Simulation summary

Ac1 Ce1 K2 Te4 (space group #10)
functional: r2SCAN+rVV10 shifted to the HSE06 gap
index of refraction at 589 nm for light polarized perpendicular to the ab-plane: 2.28
refractive index n along [010] at λ = 589 nm: 2.43
refractive index along the a axis at 589 nm: 2.43

belloite (Cu(OH)Cl)
functional: r2SCAN+rVV10
C46: -11.3 GPa